DFT results

crystal  symmetry  case  functional  remark  result
cubic GaSb (gallium antimonide)  No. 216  extrinsic Frank partial, b = 1/3⟨111⟩, ξ = ⟨110⟩, SF plane (111), best core geometry from the search, dipole configuration under periodic boundary conditions, core spacing 22 Å  HSE06 on r²SCAN geometries  this method missed its lab check; the cell has little or no gap, so it may not be converged; bands overlap or are partly filled  topmost filled level over both cores, measured from the top of the bulk valence band, at a bulk gap of 0.78 eV 0.24 eV; lowest unoccupied level relative to the bulk VBM (over both cores, bulk band gap 0.78 eV) 0.35 eV
AlSb  F-43m  90° Shockley partial, Burgers vector 1/6⟨112⟩, line along ⟨110⟩, glide plane (111), core structure: glide set, with the single-period reconstruction, dipole array with cores 21 Å apart  dielectric-dependent r²SCAN hybrid on r²SCAN geometries  the same calculation in HSE06 missed its lab check; the cell has little or no gap, so it may not be converged; an electronic state is unsure  topmost filled level over both cores, measured from the top of the bulk valence band, at a bulk gap of 1.92 eV 0.34 eV; lowest unoccupied level relative to the bulk VBM (over both cores, bulk band gap 1.92 eV) 0.55 eV
hexagonal AlN (aluminum nitride)  No. 186  a-type threading dislocation, Burgers vector 1/3⟨11-20⟩, line along [0001], glide plane (1-100), core structure: 5/7 ring, dipole array with cores 18 Å apart  r2SCAN  the same calculation in HSE06 missed its lab check  highest occupied electronic state referenced to the bulk valence band edge (bulk Eg = 4.91 eV) 2.70 eV; energy of the lowest empty state with respect to the top of the bulk valence band, at a bulk energy gap of 4.91 eV 4.63 eV
BN  F-43m  Frank partial of vacancy type, Burgers vector 1/3⟨111⟩, line along ⟨110⟩, fault plane (111), lowest core structure found, dipole array with cores 12 Å apart  dielectric-dependent r²SCAN hybrid on r²SCAN geometries  the same calculation in HSE06 missed its lab check; the cell has little or no gap, so it may not be converged; an electronic state is unsure; bands overlap or are partly filled  topmost filled level over both cores, measured from the top of the bulk valence band, at a bulk gap of 6.68 eV 1.28 eV; lowest unoccupied level relative to the bulk VBM (over both cores, bulk band gap 6.68 eV) 2.10 eV